Calculated properties

We ran DFT-HSE06 on a monoclinic FeAs$_{4}$(110) slab (C2/m, monoclinic) (10.5 Å thick film) and found that its ionization energy is 5.1 eV.
We ran MEAM (force field) on the (11-20) surface of Mn3Fe2Co2 (R-3m) (3.6 Å film) and found that its surface formation energy is 1.9 J m-2.